| formula | symmetry | theory | calculated band gap [eV] |
|---|---|---|---|
| La3Cu intermetallic | Imm2, orthorhombic | HSE | 0.00 |
| lanthanum copper oxide LaCuO3 | Pbcm, orthorhombic | HSE | 2.43 |